Relaxed structures from a DFT study of CH3 adsorbed on Al/Ni-terminated NiAl(110) precovered with 2.4 acac per nm²

They can include metastable forms and reference structures, such as a clean host or a free molecule. Learned potentials proposed many of the starting structures, and made any amorphous part.

A slab (Al56C21H31Ni56O8), relaxed in rev-vdW-DF2 with the first 56 atoms held:
172
Lattice="14.112 0 0 -4.704 11.6418 0 0 0 25" pbc="T T F"
Ni 0 0 6
Ni 7.056 0 6
Al 4.704 0.832 6
Al 11.76 0.832 6
Ni 2.352 1.663 6
Ni 9.408 1.663 6
Al 0 2.495 6
Al 7.056 2.495 6
Ni 4.704 3.326 6
Ni 11.76 3.326 6
Al 2.352 4.158 6
Al 9.408 4.158 6
Ni 0 4.989 6
Ni 7.056 4.989 6
Al -2.352 5.821 6
Al 4.704 5.821 6
Ni 2.352 6.652 6
Ni 9.408 6.652 6
Al 0 7.484 6
Al 7.056 7.484 6
Ni -2.352 8.316 6
Ni 4.704 8.316 6
Al 2.352 9.147 6
Al 9.408 9.147 6
Ni 0 9.979 6
Ni 7.056 9.979 6
Al -2.352 10.81 6
Al 4.704 10.81 6
Ni 3.528 0 8.037
Ni 10.584 0 8.037
Al 1.176 0.832 8.037
Al 8.232 0.832 8.037
Ni 5.88 1.663 8.037
Ni 12.936 1.663 8.037
Al 3.528 2.495 8.037
Al 10.584 2.495 8.037
Ni 1.176 3.326 8.037
Ni 8.232 3.326 8.037
Al -1.176 4.158 8.037
Al 5.88 4.158 8.037
Ni 3.528 4.989 8.037
Ni 10.584 4.989 8.037
Al 1.176 5.821 8.037
Al 8.232 5.821 8.037
Ni -1.176 6.652 8.037
Ni 5.88 6.652 8.037
Al 3.528 7.484 8.037
Al 10.584 7.484 8.037
Ni 1.176 8.316 8.037
Ni 8.232 8.316 8.037
Al -1.176 9.147 8.037
Al 5.88 9.147 8.037
Ni -3.528 9.979 8.037
Ni 3.528 9.979 8.037
Al 1.176 10.81 8.037
Al 8.232 10.81 8.037
Ni 0.001 0.002 10.009
Ni 7.04 0.003 10.032
Al 4.704 0.825 10.046
Al 11.77 0.836 10.042
Ni 2.337 1.689 10.03
Ni 9.429 1.673 10.039
Al 7.049 2.491 10.017
Al 2.335 4.164 10.022
Al 11.752 5.827 10.024
Ni 9.391 6.658 10.022
Al -0.01 7.492 10.017
Al 2.352 9.154 10.044
Al 9.421 9.158 10.026
Al -2.362 10.816 10.044
Al 4.71 10.821 10.024
Al 0.007 2.507 10.094
Ni 11.756 3.324 10.14
Ni 4.706 3.353 10.089
Al 9.395 4.155 10.054
Ni -0.025 4.978 10.085
Ni 7.04 4.983 10.122
Al 4.677 5.812 10.079
Ni 2.361 6.656 10.068
Al 7.061 7.486 10.057
Ni -2.338 8.332 10.058
Ni 4.709 8.326 10.106
Ni -0.008 9.978 10.13
Ni 7.047 9.971 10.058
Ni 10.59 -0.001 11.92
Ni 5.928 1.669 11.932
Ni 8.178 3.293 11.915
Ni 10.58 5.007 11.899
Ni 5.873 6.643 11.908
Ni -1.185 6.669 11.91
Ni 1.151 8.316 11.904
Ni 8.28 8.351 11.92
Ni 3.551 10.003 11.899
Ni -1.194 11.594 11.932
Ni 12.919 1.648 11.952
Ni 1.252 3.341 12.022
Ni 3.469 4.921 11.988
Ni -3.537 9.975 11.952
Al 3.584 2.374 12.095
Al 1.125 5.879 12.108
Al 10.588 7.474 12.148
Al 1.171 0.821 12.168
Al 8.248 0.821 12.154
Al 8.25 10.831 12.166
Al 8.266 5.835 12.312
Al 3.525 7.514 12.339
Al 10.55 2.481 12.378
Al -1.202 4.162 12.357
Al -1.19 9.112 12.444
Al 5.921 9.152 12.355
Al 1.21 10.811 12.376
Al 5.864 4.141 12.47
C 1.985 4.667 13.683
H 3.053 4.729 13.987
H 1.591 3.693 14.052
O 7.952 5.678 14.12
O 10.552 2.572 14.226
O -1.209 4.23 14.213
O 3.484 7.516 14.204
O 5.865 9.111 14.203
O 1.102 10.76 14.225
O 5.58 4.152 14.332
H 1.462 5.442 14.279
O -1.245 9.186 14.306
H 8.298 8.197 14.893
H 10.734 0.011 15.068
H 6.092 1.628 15.104
H 8.145 3.091 15.136
H -1.017 6.731 15.093
H -3.641 9.976 15.108
C 10.243 3.32 15.225
C -1.824 4.777 15.203
C 7.534 6.25 15.194
H 1.107 8.121 15.151
C 3.218 8.257 15.223
C 5.29 9.675 15.206
C 0.565 11.332 15.242
C -1.538 9.975 15.28
C 5.545 4.761 15.464
C 11.034 4.38 15.69
C 8.326 7.42 15.681
C 4.044 9.282 15.711
C 6.06 0.807 15.847
C -1.113 5.927 15.848
H 9.382 7.126 15.789
C 6.025 10.832 15.813
C -0.692 10.986 15.76
C 8.944 2.995 15.895
C 6.409 5.787 15.883
C 1.91 7.974 15.898
C -2.888 9.768 15.894
H 7.1 0.48 15.993
H 7.079 10.565 15.981
H -0.093 5.621 16.125
H 8.952 1.942 16.217
H 4.165 3.288 16.203
H 3.543 4.948 16.192
H 1.874 6.919 16.211
H -3.013 8.711 16.174
C 4.438 4.334 16.396
H 10.656 4.922 16.557
H 7.946 7.831 16.625
H 3.68 9.819 16.587
H -1.043 11.553 16.622
H 8.722 3.646 16.749
H -1.633 6.314 16.734
H 5.571 11.187 16.748
H 5.639 1.177 16.791
H 6.18 6.258 16.839
H 1.724 8.62 16.766
H -3.071 10.413 16.763
H 4.709 4.471 17.451

A slab (Al56C21H31Ni56O8), relaxed in rev-vdW-DF2 with the first 56 atoms held:
172
Lattice="14.112 0 0 -4.704 11.6418 0 0 0 25" pbc="T T F"
Ni 0 0 6
Ni 7.056 0 6
Al 4.704 0.832 6
Al 11.76 0.832 6
Ni 2.352 1.663 6
Ni 9.408 1.663 6
Al 0 2.495 6
Al 7.056 2.495 6
Ni 4.704 3.326 6
Ni 11.76 3.326 6
Al 2.352 4.158 6
Al 9.408 4.158 6
Ni 0 4.989 6
Ni 7.056 4.989 6
Al -2.352 5.821 6
Al 4.704 5.821 6
Ni 2.352 6.652 6
Ni 9.408 6.652 6
Al 0 7.484 6
Al 7.056 7.484 6
Ni -2.352 8.316 6
Ni 4.704 8.316 6
Al 2.352 9.147 6
Al 9.408 9.147 6
Ni 0 9.979 6
Ni 7.056 9.979 6
Al -2.352 10.81 6
Al 4.704 10.81 6
Ni 3.528 0 8.037
Ni 10.584 0 8.037
Al 1.176 0.832 8.037
Al 8.232 0.832 8.037
Ni 5.88 1.663 8.037
Ni 12.936 1.663 8.037
Al 3.528 2.495 8.037
Al 10.584 2.495 8.037
Ni 1.176 3.326 8.037
Ni 8.232 3.326 8.037
Al -1.176 4.158 8.037
Al 5.88 4.158 8.037
Ni 3.528 4.989 8.037
Ni 10.584 4.989 8.037
Al 1.176 5.821 8.037
Al 8.232 5.821 8.037
Ni -1.176 6.652 8.037
Ni 5.88 6.652 8.037
Al 3.528 7.484 8.037
Al 10.584 7.484 8.037
Ni 1.176 8.316 8.037
Ni 8.232 8.316 8.037
Al -1.176 9.147 8.037
Al 5.88 9.147 8.037
Ni -3.528 9.979 8.037
Ni 3.528 9.979 8.037
Al 1.176 10.81 8.037
Al 8.232 10.81 8.037
Ni 0.001 0.006 9.989
Ni 7.065 0.009 9.987
Al 11.77 0.827 10.042
Al 7.047 2.498 10.037
Al 2.333 4.166 10.017
Al 9.395 4.162 10.027
Ni 7.033 4.982 10.04
Al 11.743 5.815 10.036
Ni 9.414 6.672 10.025
Al -0.008 7.497 10.022
Al 7.068 7.484 10.023
Al 2.366 9.163 10.029
Al 9.413 9.158 10.046
Ni -0.017 9.963 10.05
Al -2.361 10.818 10.027
Al 4.708 10.816 10.037
Al 4.708 0.826 10.053
Ni 2.377 1.696 10.106
Ni 9.433 1.68 10.056
Al 0.01 2.497 10.081
Ni 11.747 3.315 10.138
Ni -0.028 4.97 10.059
Al 4.681 5.807 10.113
Ni 2.368 6.671 10.062
Ni -2.359 8.316 10.127
Ni 4.721 8.318 10.132
Ni 7.039 9.965 10.056
Ni 4.673 3.326 10.215
Ni 5.928 1.636 11.933
Ni 12.924 1.646 11.946
Ni 8.237 3.321 11.919
Ni 10.548 4.989 11.908
Ni -1.2 6.664 11.893
Ni 5.947 6.698 11.916
Ni 1.192 8.343 11.899
Ni 8.244 8.319 11.924
Ni -3.503 9.98 11.931
Ni 3.539 9.998 11.923
Ni -1.187 11.565 11.924
Ni 5.89 11.637 11.926
Ni 1.214 3.336 11.996
Ni 3.412 4.907 11.988
Al 1.102 5.904 12.066
Al 1.154 0.804 12.157
Al 8.238 0.815 12.16
Al 8.243 5.821 12.159
Al 1.204 10.82 12.154
Al 8.264 10.815 12.157
Al 5.913 4.182 12.325
Al 3.546 7.504 12.326
Al 3.592 2.345 12.398
Al 10.565 2.466 12.394
Al -1.22 4.165 12.354
Al 10.56 7.455 12.402
Al -1.142 9.119 12.433
Al 5.924 9.168 12.396
C 1.911 4.743 13.642
H 1.485 3.771 13.976
H 2.956 4.816 14.012
O 5.702 4.112 14.143
O 10.565 2.515 14.244
O -1.237 4.223 14.217
H 1.355 5.508 14.221
O 3.557 7.459 14.191
O 10.73 7.662 14.24
O 5.855 9.161 14.249
O 3.531 2.303 14.254
O -1.006 9.184 14.287
H 8.306 8.513 14.961
H 10.555 0.071 15.078
H 8.117 3.171 15.066
H -0.965 6.665 15.141
C 10.222 3.282 15.219
C -1.851 4.748 15.219
C 3.265 8.141 15.243
C 10.403 8.411 15.232
C 5.234 9.698 15.238
C 5.32 4.437 15.321
H 5.851 6.49 15.29
H 1.161 7.915 15.251
C -1.54 9.656 15.357
C 3.458 2.758 15.451
H -0.472 11.486 15.465
C 11.001 4.345 15.692
C 4.015 9.217 15.741
C 8.889 2.98 15.836
C 9.016 8.234 15.765
C -2.832 9.346 15.809
C 5.882 10.907 15.838
C 6.011 5.614 15.944
C -1.129 5.874 15.895
C 2.005 7.728 15.942
H 1.398 2.721 16.007
C 4.292 3.755 15.993
H 7.097 5.436 15.966
H 8.834 7.169 15.976
H 6.948 10.711 16.029
H 2.182 1.141 16.056
H 8.82 1.908 16.078
H 2.032 6.645 16.135
C -0.672 10.617 16.118
H -0.139 5.527 16.229
C 2.333 2.204 16.287
H 0.304 10.151 16.317
H 10.609 4.894 16.549
H 3.621 9.716 16.627
H 8.682 3.58 16.732
H -1.681 6.29 16.747
H 8.818 8.836 16.661
H -3.179 9.861 16.705
H 5.389 11.248 16.758
H 1.839 8.265 16.885
H 4.08 4.064 17.017
H 5.649 5.835 16.956
H -1.122 10.952 17.061
H 2.498 2.344 17.363

A slab (Al56C21H31Ni56O8), relaxed in rev-vdW-DF2 with the first 56 atoms held:
172
Lattice="14.112 0 0 -4.704 11.6418 0 0 0 25" pbc="T T F"
Ni 0 0 6
Ni 7.056 0 6
Al 4.704 0.832 6
Al 11.76 0.832 6
Ni 2.352 1.663 6
Ni 9.408 1.663 6
Al 0 2.495 6
Al 7.056 2.495 6
Ni 4.704 3.326 6
Ni 11.76 3.326 6
Al 2.352 4.158 6
Al 9.408 4.158 6
Ni 0 4.989 6
Ni 7.056 4.989 6
Al -2.352 5.821 6
Al 4.704 5.821 6
Ni 2.352 6.652 6
Ni 9.408 6.652 6
Al 0 7.484 6
Al 7.056 7.484 6
Ni -2.352 8.316 6
Ni 4.704 8.316 6
Al 2.352 9.147 6
Al 9.408 9.147 6
Ni 0 9.979 6
Ni 7.056 9.979 6
Al -2.352 10.81 6
Al 4.704 10.81 6
Ni 3.528 0 8.037
Ni 10.584 0 8.037
Al 1.176 0.832 8.037
Al 8.232 0.832 8.037
Ni 5.88 1.663 8.037
Ni 12.936 1.663 8.037
Al 3.528 2.495 8.037
Al 10.584 2.495 8.037
Ni 1.176 3.326 8.037
Ni 8.232 3.326 8.037
Al -1.176 4.158 8.037
Al 5.88 4.158 8.037
Ni 3.528 4.989 8.037
Ni 10.584 4.989 8.037
Al 1.176 5.821 8.037
Al 8.232 5.821 8.037
Ni -1.176 6.652 8.037
Ni 5.88 6.652 8.037
Al 3.528 7.484 8.037
Al 10.584 7.484 8.037
Ni 1.176 8.316 8.037
Ni 8.232 8.316 8.037
Al -1.176 9.147 8.037
Al 5.88 9.147 8.037
Ni -3.528 9.979 8.037
Ni 3.528 9.979 8.037
Al 1.176 10.81 8.037
Al 8.232 10.81 8.037
Al 4.71 0.825 10.039
Al 11.761 0.841 10.017
Ni 2.338 1.646 10.039
Ni 9.399 1.64 10.036
Ni 4.716 3.337 10.03
Ni 11.777 3.344 10.033
Al 9.416 4.149 10.029
Al 2.359 4.153 10.027
Al -2.348 5.823 10.046
Al 4.704 5.806 10.043
Al -0.017 7.478 10.021
Al 7.073 7.482 10.029
Ni -2.357 8.319 9.992
Ni 4.709 8.297 10.005
Al 9.415 9.146 10.042
Ni 7.087 10.004 10.037
Al -2.361 10.803 10.041
Al 0.008 2.496 10.061
Al 7.061 2.475 10.054
Ni 0.01 4.993 10.14
Ni 7.064 4.983 10.129
Ni 2.323 6.641 10.07
Ni 9.395 6.636 10.06
Al 2.365 9.142 10.067
Ni 0.016 9.985 10.06
Al 4.691 10.789 10.079
Ni 9.403 11.639 10.144
Ni 2.371 11.601 10.248
Ni 10.633 0.012 11.911
Ni 12.918 1.642 11.911
Ni 5.861 1.668 11.92
Ni 8.26 3.342 11.917
Ni 1.217 3.352 11.924
Ni 3.504 4.984 11.939
Ni 10.58 4.982 11.924
Ni 5.903 6.646 11.894
Ni -1.166 6.657 11.928
Ni 1.115 8.274 11.902
Ni 8.254 8.317 11.932
Ni -3.539 9.975 11.945
Ni -1.212 11.637 11.919
Ni 3.551 9.881 12.045
Al 3.565 7.465 12.144
Al 5.917 9.124 12.081
Al 3.535 2.488 12.154
Al 10.591 2.493 12.152
Al 10.611 7.488 12.16
Al -1.215 9.13 12.16
Al 8.271 0.847 12.367
Al 1.187 0.852 12.411
Al -1.184 4.117 12.361
Al 5.867 4.134 12.387
Al 8.262 5.826 12.413
Al 1.123 10.788 12.358
Al 1.191 5.822 12.478
Al 8.229 10.781 12.453
C 3.887 9.029 13.932
O 8.095 0.793 14.214
O -1.031 4.287 14.197
O 5.935 4.291 14.233
O 1.067 10.804 14.214
O 1.046 0.862 14.26
O 8.252 5.913 14.27
O 1.215 6.035 14.337
H 3.509 8.053 14.309
H 4.907 9.103 14.348
O 8.132 10.846 14.304
H 3.256 9.797 14.406
H 10.566 4.931 14.918
H 8.347 3.298 15.021
H 3.478 4.998 15.04
H 1.352 3.341 15.098
H -1.372 11.565 15.065
C 7.493 1.372 15.196
C -1.451 4.983 15.193
C 5.586 5.041 15.217
H 8.382 8.451 15.151
C 0.739 11.567 15.201
H 5.701 11.606 15.15
C 0.455 1.431 15.251
C 7.643 6.472 15.257
C 7.813 11.627 15.277
C 0.557 6.479 15.351
H 1.21 8.492 15.418
C 6.238 0.975 15.683
C 13.311 1.042 15.743
C 11.296 4.651 15.704
C 6.379 6.082 15.726
C 8.213 2.533 15.809
H 11.205 3.562 15.834
C 4.24 4.755 15.807
C -0.698 6.013 15.774
C -0.6 11.29 15.812
C 1.194 2.574 15.877
C 8.361 7.625 15.889
C 6.476 11.359 15.902
H 4.146 3.676 16.003
H -0.72 10.211 15.991
H 9.22 2.217 16.122
H 9.411 7.357 16.079
C 1.206 7.613 16.088
H 6.37 10.285 16.119
H 2.191 2.232 16.197
H 2.259 7.374 16.3
H 5.848 1.532 16.536
H 12.928 1.602 16.596
H 11.046 5.17 16.639
H -1.131 6.504 16.646
H 5.982 6.629 16.581
H 3.932 0.207 16.741
H 0.662 3.017 16.728
H 7.676 2.972 16.659
H 4.038 5.326 16.723
H 11.005 0.302 16.814
H 7.885 7.973 16.815
H 0.687 7.869 17.021

A slab (Al56C21H31Ni56O8), relaxed in rev-vdW-DF2 with the first 56 atoms held:
172
Lattice="14.112 0 0 -4.704 11.6418 0 0 0 25" pbc="T T F"
Ni 0 0 6
Ni 7.056 0 6
Al 4.704 0.832 6
Al 11.76 0.832 6
Ni 2.352 1.663 6
Ni 9.408 1.663 6
Al 0 2.495 6
Al 7.056 2.495 6
Ni 4.704 3.326 6
Ni 11.76 3.326 6
Al 2.352 4.158 6
Al 9.408 4.158 6
Ni 0 4.989 6
Ni 7.056 4.989 6
Al -2.352 5.821 6
Al 4.704 5.821 6
Ni 2.352 6.652 6
Ni 9.408 6.652 6
Al 0 7.484 6
Al 7.056 7.484 6
Ni -2.352 8.316 6
Ni 4.704 8.316 6
Al 2.352 9.147 6
Al 9.408 9.147 6
Ni 0 9.979 6
Ni 7.056 9.979 6
Al -2.352 10.81 6
Al 4.704 10.81 6
Ni 3.528 0 8.037
Ni 10.584 0 8.037
Al 1.176 0.832 8.037
Al 8.232 0.832 8.037
Ni 5.88 1.663 8.037
Ni 12.936 1.663 8.037
Al 3.528 2.495 8.037
Al 10.584 2.495 8.037
Ni 1.176 3.326 8.037
Ni 8.232 3.326 8.037
Al -1.176 4.158 8.037
Al 5.88 4.158 8.037
Ni 3.528 4.989 8.037
Ni 10.584 4.989 8.037
Al 1.176 5.821 8.037
Al 8.232 5.821 8.037
Ni -1.176 6.652 8.037
Ni 5.88 6.652 8.037
Al 3.528 7.484 8.037
Al 10.584 7.484 8.037
Ni 1.176 8.316 8.037
Ni 8.232 8.316 8.037
Al -1.176 9.147 8.037
Al 5.88 9.147 8.037
Ni -3.528 9.979 8.037
Ni 3.528 9.979 8.037
Al 1.176 10.81 8.037
Al 8.232 10.81 8.037
Ni 7.061 0.002 9.997
Ni 14.099 -0.001 10.016
Ni 9.424 1.684 10.044
Al 7.051 2.503 10.027
Al 2.344 4.168 10.027
Al 9.4 4.167 10.036
Ni 7.028 4.987 10.047
Al 11.751 5.819 10.036
Ni 2.339 6.657 10.025
Ni 9.418 6.663 10.02
Al -0.01 7.498 10.047
Al 7.057 7.48 10.025
Al 2.359 9.158 10.028
Al -2.361 10.821 10.012
Al 4.695 10.812 10.04
Al 4.707 0.83 10.05
Al 11.762 0.831 10.053
Ni 2.373 1.698 10.097
Al 0.019 2.508 10.072
Ni 11.761 3.325 10.123
Ni -0.017 4.974 10.068
Al 4.679 5.814 10.084
Ni -2.355 8.315 10.127
Ni 4.731 8.335 10.055
Al 9.407 9.155 10.055
Ni -0.017 9.96 10.064
Ni 7.049 9.976 10.126
Ni 4.687 3.34 10.209
Ni 5.936 1.655 11.917
Ni 12.932 1.675 11.925
Ni 8.225 3.333 11.918
Ni 10.573 5.004 11.918
Ni -1.209 6.637 11.917
Ni 5.899 6.69 11.925
Ni 8.216 8.312 11.909
Ni 1.203 8.353 11.935
Ni -3.499 9.997 11.915
Ni 3.518 9.993 11.947
Ni -1.204 11.571 11.915
Ni 5.858 11.629 11.916
Ni 1.216 3.362 11.997
Ni 3.438 4.959 11.999
Al 1.156 0.831 12.143
Al 8.231 5.831 12.15
Al 1.12 5.911 12.112
Al 3.532 7.508 12.107
Al 8.23 0.826 12.16
Al 1.185 10.84 12.152
Al 3.584 2.372 12.335
Al 10.545 2.487 12.349
Al 5.895 4.199 12.364
Al 10.538 7.487 12.395
Al -1.161 9.136 12.425
Al 5.855 9.158 12.422
Al 8.253 10.834 12.38
Al -1.22 4.168 12.458
C 2.046 4.756 13.681
H 1.648 3.774 14.012
H 3.102 4.805 14.032
O 3.568 2.286 14.196
O 10.651 2.543 14.19
O 5.762 4.087 14.214
O 10.706 7.549 14.241
O 8.174 10.679 14.222
O -1.036 4.106 14.329
H 1.497 5.516 14.274
O -1.056 9.114 14.279
O 5.853 9.074 14.269
H 8.261 3.462 14.944
H 5.733 11.63 14.938
H 10.41 5.052 15.1
H -3.514 10.159 15.125
C 4.184 1.804 15.215
C 11.149 1.959 15.224
C 6.168 3.333 15.179
H 5.686 6.567 15.192
H 1.33 8.366 15.172
C 8.494 9.977 15.249
H -1.257 11.464 15.179
C 11.245 6.987 15.262
C -0.78 8.372 15.294
C 6.441 8.542 15.281
C -0.974 3.479 15.447
C 10.413 0.759 15.732
C 5.429 2.256 15.684
C 7.515 3.658 15.74
C -1.626 7.372 15.795
C 7.689 8.953 15.774
C 3.495 0.663 15.896
H 9.351 1.007 15.89
C 12.304 2.425 15.861
C 10.476 5.852 15.863
C 5.71 7.4 15.922
C 0.558 8.62 15.924
C 9.808 10.316 15.882
H 7.576 4.734 15.963
H 2.454 0.941 16.12
H 1.068 3.423 16.107
H 9.444 6.179 16.065
H 4.662 7.685 16.105
H 0.683 9.693 16.135
H -4.295 11.387 16.136
H 0.283 4.997 16.299
C 0.121 3.914 16.39
H 5.847 1.732 16.543
H 7.765 3.071 16.633
H 10.847 0.348 16.652
H -1.285 6.836 16.681
H 8.063 8.44 16.66
H 4 0.341 16.816
H 12.566 1.947 16.806
H 10.934 5.452 16.777
H 0.72 8.035 16.839
H 10.026 9.715 16.774
H 6.176 7.059 16.855
H -0.104 3.651 17.432
